r2SCAN run on Fe2Ca2SiO7 (space group P21, no. 4) finished: maximum atom-resolved spin moment = 3.980 μB